Calculated properties

r2SCAN meta-GGA predicts that TiZrCa2Ge2O10 (P-1) has an ω_max of 900 cm-1, an average phonon frequency ⟨ω⟩ of 373 cm-1, a Debye characteristic temperature from the first moment of the phonon spectrum of 716 K, a largest gap in the vibrational density of states (VDOS) of 0 cm-1, a zero-point energy correction of 69.4 meV per atom and a cv at 298 K of 0.572 J g⁻¹ K⁻¹.
r2SCAN+rVV10 predicts that barium gadolinium selenide (BaGd2Se4) (Pnma) has an ω_max of 214 cm-1, a maximum ωLO(Γ) of 212 cm-1, an average phonon frequency ⟨ω⟩ of 117 cm-1, a Debye characteristic temperature from the first moment of the phonon spectrum of 225 K, a largest gap in the vibrational density of states (VDOS) of 0 cm-1 and a zero-point energy correction of 21.8 meV per atom.
r2SCAN meta-GGA predicts that SrK2P4O12 (I-4) has an ω_max of 1333 cm-1, a maximum ωLO(Γ) of 1330 cm-1, an average phonon frequency ⟨ω⟩ of 480 cm-1, a Debye characteristic temperature from the first moment of the phonon spectrum of 920 K, a largest gap in the vibrational density of states (VDOS) of 97 cm-1 and a zero-point energy correction of 89.2 meV per atom.
r2SCAN+U gives BaFe2Se4O12 (P2/c) an ω_max of 853 cm-1, an average phonon frequency ⟨ω⟩ of 352 cm-1, a Debye characteristic temperature from the first moment of the phonon spectrum of 675 K, a largest gap in the vibrational density of states (VDOS) of 115 cm-1, a zero-point energy correction of 65.5 meV per atom and a cv at 298 K of 0.479 J g⁻¹ K⁻¹.
r2SCAN meta-GGA predicts that Mg9Si5 (P63/m) (remark: may be too low, without LO-TO splitting) has an ω_max of 355 cm-1.
r2SCAN meta-GGA predicts that barium copper oxide (Ba2CuO4) (I4/mmm) (remark: may be too low, without LO-TO splitting) has an ω_max of 525 cm-1.
r2SCAN meta-GGA gives ZnV2O6 (P-1) an ω_max of 1043 cm-1, a maximum ωLO(Γ) of 1043 cm-1, an average phonon frequency ⟨ω⟩ of 401 cm-1, a Debye characteristic temperature from the first moment of the phonon spectrum of 770 K, a largest gap in the vibrational density of states (VDOS) of 40 cm-1 and a zero-point energy correction of 74.6 meV per atom.
r2SCAN+U gives calcium manganese oxide (Ca4Mn2O7) (Cmce) an ω_max of 793 cm-1, a maximum ωLO(Γ) of 793 cm-1, an average phonon frequency ⟨ω⟩ of 324 cm-1, a Debye characteristic temperature from the first moment of the phonon spectrum of 621 K, a largest gap in the vibrational density of states (VDOS) of 0 cm-1 and a zero-point energy correction of 60.2 meV per atom.
r2SCAN+rVV10 predicts that barium palladium selenide (BaPdSe2) (Cmcm) (remark: may be too low, without LO-TO splitting) has an ω_max of 264 cm-1.
r2SCAN meta-GGA predicts that L12 Ni3Si has an ω_max of 358 cm-1, an average phonon frequency ⟨ω⟩ of 233 cm-1, a Debye characteristic temperature from the first moment of the phonon spectrum of 447 K, a largest gap in the vibrational density of states (VDOS) of 0 cm-1, a zero-point energy correction of 43.4 meV per atom and a cv at 298 K of 0.437 J g⁻¹ K⁻¹.
r2SCAN meta-GGA predicts that magnesium indium hafnium oxide (MgIn2HfO6) (R3) has an ω_max of 686 cm-1, a maximum ωLO(Γ) of 683 cm-1, an average phonon frequency ⟨ω⟩ of 341 cm-1, a Debye characteristic temperature from the first moment of the phonon spectrum of 655 K, a largest gap in the vibrational density of states (VDOS) of 37 cm-1 and a zero-point energy correction of 63.5 meV per atom.
r2SCAN+rVV10 gives LiSO3F (C2/m) an ω_max of 1413 cm-1, a maximum ωLO(Γ) of 1413 cm-1, an average phonon frequency ⟨ω⟩ of 495 cm-1, a Debye characteristic temperature from the first moment of the phonon spectrum of 950 K, a largest gap in the vibrational density of states (VDOS) of 252 cm-1 and a zero-point energy correction of 92.1 meV per atom.